Computed values

Within r2SCAN+rVV10, C10H10N2O3 (space group P-1, no. 2) is found to have an E_above_hull of 137 meV/atom, an atomization energy per atom of 5.09 eV per atom and a mass density of 1.63 g/cm3. Within r2SCAN, Ca2Ir2ZnAl3 (space group Cm, no. 8) is found to have a second-order elastic constant C44 of 59.8 GPa, a second-order elastic constant C55 of 30.5 GPa, a second-order elastic constant C66 of 29.8 GPa, a second-order elastic constant C15 of -2.9 GPa, a second-order elastic constant C25 of 0.9 GPa and a second-order elastic constant C35 of 6.0 GPa.